| formula | symmetry | method | theoretical mBJ band gap indirectness (E_dir − Eg) [eV] |
|---|---|---|---|
| OsGa3 | P4_2/mnm, No. 136 | mBJ | 0.29 |